compound; symmetry; system; functional; remark; result
1T-PtSe2; P-3m1; +0.75% biaxial strain in the (0001) plane; DFT-LDA; doubtful: it relaxed to a cell whose proportions differ from the given one's by over 8%; "density of states within about 0.2 eV of the Fermi level 0.275 states/eV per atom; mean Fermi velocity 4.950 10⁵ m/s; energy relative to the unstrained cell 1.341 meV/atom; mean in-plane stress, positive in tension 1.568 GPa"
C3 Ge7 Si6; R3m; 3 GPa; r2SCAN meta-GGA; -; change in volume -2.914 %